{"formula": "the second intermediate in the aqueous cleavage of the Ga-Sb bond of Ga(OH)2(H2O)-SbH2 (a cluster model of GaSb) by HBr", "case": "3 further explicit waters, etchant at 1 mol/L, its parts already together, a path on which the metal first binds the new group; at this point: with the bond whole and a new group other than water on the metal", "xc": "ωB97M-V/SMD//B3LYP-D4", "Ga-Sb Wiberg bond order (bond to the leaving group)": 0.72, "charge of the central Ga in Knizia's intrinsic atomic orbital scheme [e]": 0.92, "q_IAO(leaving Sb) [e]": 0.69, "Wiberg bond order (WBO) of the new gallium–bromine bond": 0.88}
{"formula": "second transition state in Ga-Sb bond breaking of GaCl₂(H₂O)-SbH₂ (a GaSb cluster) by H₃O⁺-driven acid hydrolysis in water", "case": "3 further explicit waters, etchant at 1 mol/L, hydrolysis; at this point: Ga-Sb breaks", "xc": "ωB97M-V/SMD//B3LYP-D4", "remark": "the vibrations don't confirm a saddle", "Ga-Sb Wiberg bond order (bond to the leaving group)": 0.19, "charge of the central Ga in Knizia's intrinsic atomic orbital scheme [e]": 1.01, "q_IAO(leaving Sb) [e]": 0.41}